Computed values

MgNiFeSnSe4 [P63mc] / r2SCAN+rVV10 / formation energy: -0.6 eV per atom
V-Rh-Ga compound VRhGa2 [R-3m] / DFT (r2SCAN) / largest atomic moment: 1.73 μB / magnetisation: 0.00 T / size of the spin polarisation at Fermi level: 0.00 % / lead of parallel spins over the best other order: -31 meV per magnetic atom
ZnGaPO [P21] / r2SCAN+rVV10 / formation energy: -1.1 eV per atom
tantalum niobium carbide (Ta2Nb2C3) [C2/m] / DFT (r2SCAN) / shear modulus: 157 GPa / Young's modulus: 393 GPa
SrNiC [Cmce] / DFT (r2SCAN) / volume: 18 Å³ per atom
K2Co3(P2O7)2·2H2O [P21/c] / r2SCAN+U / formation energy: -2.0 eV per atom
Mg2CoO4 [P4122] / r2SCAN+U / lowest optical vibration at Γ: 160 cm⁻¹
vanadium oxide (V3O4) [I41md] / r2SCAN+U / density: 4.77 g/cm³ / energy above competing phases: -2 meV/atom
Li2Mn4FeAlO8 [Cc] / r2SCAN+U / net magnetic moment: 0.0 μB per atom
lithium iron niobium oxide (LiFe2NbO6) [Pbcn] / DFT (r2SCAN) / net magnetic moment: 0.0 μB per atom
titanium germanide (Ti5Ge3) [P63/mcm] / DFT (r2SCAN) / net magnetic moment: 0.0 μB per atom
BiAsS3 [P1] / r2SCAN+rVV10 / formation energy: -0.3 eV per atom